| crystal | symmetry | method | highest Γ-point phonon frequency of the simulation cell [cm^-1] | formation energy referenced to the Pbcn phases of SnO2 and HfO2 [meV/atom] |
|---|---|---|---|---|
| HfSn3O8 | P2, no. 3 | DFT (r2SCAN) | 753.0 | 9.752 |